Computed values

At the r2SCAN+DMFT at 600 K with J = 0.95 eV and a fixed double counting level, Y6MnTe2 (P-62m) (j: 0.95, double counting: fixed, bands: r2scan, kelvin: 600) shows a DMFT magnetic-ion character of the band-edge states (lesser of the two edge values, 0 if there is no gap or a broad band defines it) of 0.00 %.